First-principles data

EV93 gives AsBa4BrClRh in P2/m (remark: doubtful) a mh* (harmonic average over directions) of 1.283 mₑ.
r²SCAN predicts that palmierite-type O8Sr3V2 (+1.5% (10-10) biaxial strain) (remark: without LO-TO splitting) has a highest phonon wavenumber at q = 0 (without LO–TO splitting) of 886 cm^-1.
DFT-LDA gives BrCaSeTl in R3m a mh* (harmonic average over directions) of 0.431 mₑ, a Voigt–Reuss–Hill shear modulus of 13.32 GPa, a Young's modulus E in the Hill approximation of 34.56 GPa, an elastic stiffness c11 of 49.09 GPa and an elastic stiffness c12 of 20.09 GPa.
GGA-PBEsol predicts that GaH4Rb in F-43m has a calculated Eg of 4.6 eV.
r2SCAN+SOC gives AgCoEr in Imma a magnetic moment of 1.3 Bohr magnetons per atom.
GGA-PBEsol predicts that AgIrNbPt in Pmmm (same cell size and shape as NbIrRhPt) has an intrinsic resistivity at 300 K of 32 micro-ohm cm.
r2SCAN50 gives CdMg5O6 in Amm2 a calculated minimum direct band gap of 7.148 eV.
GGA-PBEsol gives AgPd in Pmmn (remark: doubtful) an average Fermi velocity of 3.677 10⁵ m/s.
r2SCAN+D4 gives ordered Rb0.8K0.2H in R-3m a static k value of 7.
GGA-PBEsol gives Mn2ScSi2 in I4/mmm a magnetic moment of 0.7 Bohr magnetons per atom.
HSEsol gives antiperovskite AlCGd3 (-1.2% (001) biaxial strain) a minimum optical phonon frequency ω_min at the Γ point (imaginary modes negative) of 59.45 cm^-1.
GGA-PBEsol gives PS3Tl3 in R3m a cell volume per atom of 25 Å³/atom.
DFT-LDA predicts that AgAlF6In2 in Fm-3m (remark: doubtful) has a mh* (harmonic average over directions) of 6.268 mₑ.
LAK gives CaZr2SO8 in Cmmm (remark: doubtful: it includes the strain energy of another functional's geometry) a formation energy of -2.6 eV per atom.
rVV10 gives Cu2TeI6 in R-3 a minimum optical phonon frequency ω_min at the Γ point (imaginary modes negative) of 32.48 cm^-1.
GGA-PBEsol predicts that NiP4Pd3Ru4 in P-43m has a transverse elastic wave velocity in the polycrystal of 3.179 km/s and a ΘD (elastic) of 443.0 K.